{"formula": "ZrSi2 (zirconium disilicide)", "sg": "Cmcm, #63", "case": "Pt diffusing interstitially, axis convention c < a < b", "xc": "DFT-r2SCAN", "Bader atomic charge of platinum in the transition-state configuration [e]": -2.05, "Pt magnetic moment at the saddle point [μB]": 0, "relaxation volume at the saddle point [Å^3]": 19.9, "d_min(Pt-Si) at the TS [Å]": 2.30, "d_min(Pt-Zr) at the TS [Å]": 2.82}
{"formula": "TiSi2 (titanium disilicide)", "sg": "Cmcm, #63", "case": "Pt diffusion by exchange with a vacancy, replacing titanium, paired with a titanium vacancy, with a < c < b", "xc": "DFT-r2SCAN", "Bader charge on Pt in the most stable configuration [e]": -1.59, "Pt magnetic moment in the lowest-energy configuration [μB]": 0, "relaxation volume in the lowest-energy state [Å^3]": 0.4, "closest Pt-Si contact in the lowest-energy structure [Å]": 2.35, "closest Pt-Ti contact in the lowest-energy structure [Å]": 2.98}
{"formula": "CNTi2", "sg": "I41/amd, #141", "case": "Pt_N, ordered phase of the alloy", "xc": "DFT-r2SCAN", "QTAIM atomic charge q(Pt) [e]": -1.19, "Pt site moment, m(Pt) [μB]": 0, "V_rel [Å^3]": 17.3, "shortest platinum-titanium distance [Å]": 2.38, "shortest platinum-carbon distance [Å]": 3.04, "shortest platinum-nitrogen distance [Å]": 3.06}